DFT results

Compound; Symmetry; System; Theory; Result
PtCoSi; F-43m, no. 216; neutral Si-on-Pt antisite (Si_Pt), 24-atom supercell; HSE06; average DOS within approximately ±0.4 eV of the Fermi level 0.225 states/eV per atom
TaWMoSe6; Cm; neutral Se vacancy (site 4 of 6), 27-atom cell; LDA; average DOS within approximately ±0.4 eV of the Fermi level 0.418 states/eV per atom
Zr2PdNi3Al2; P3m1; Ga substituting for Al (next to 3 Ni and 3 Pd), 1 in 8; MACE-MPA-0 (machine-learned potential); substitutional energy 0.17 eV
MgSe2; Pnnm, no. 58; neutral Se-on-Mg antisite (Se_Mg), 24-atom supercell; PBEsol+D3(BJ); "calculated max. energy gap near EF 0.219 eV; calculated highest occupied to lowest unoccupied eigenvalue gap 0.219 eV"